DFT results

| Compound | Symmetry | System | Method | Remark | Surface energy [J/m²] |
|---|---|---|---|---|---|
| AgGaS2 | Pmn21 | (100) surface, 5.8 Å film | HSE06 hybrid DFT | - | 0.24 |
| AuBiO<sub>2</sub>(010) slab | P2<sub>1</sub>/m | film thickness 10.9 Å | SevenNet-0 (machine-learned potential) | - | 0.36 |
| NbAu<sub>2</sub>(001) slab | Cmcm | film thickness 12.0 Å | PET-MAD-S 1.6 (machine-learned potential) | - | 1.33 |
| UHg<sub>2</sub>(11-20) slab | P6/mmm | film thickness 12.7 Å | HSE06 hybrid DFT | doubtful: it includes the strain energy of another functional's geometry | 0.83 |